{"formula": "B2NAs", "sg": "P-4m2", "xc": "r2SCAN", "shear modulus (Hill average) [GPa]": 182.5, "Young's modulus (Hill average) [GPa]": 422.9, "elastic constant C11 [GPa]": 460.3, "elastic constant C12 [GPa]": 37.26, "elastic constant C13 [GPa]": 101.6}
{"formula": "cubic SrCl₂", "case": "+2% biaxial strain in (001), no Poisson relaxation", "xc": "PBEsol", "mean electron mass [m_e]": 0.38}